Calculated properties

Task: estimate the rVV10 result for TiAs2O6F2 [P-3].
Answer: volume 14.3 Å³/atom

Task: estimate the optB86b-vdW result for TlRbBi2S4 [C2] (remark: doubtful: it includes the strain energy of another functional's geometry).
Answer: formation energy -0.64 eV/atom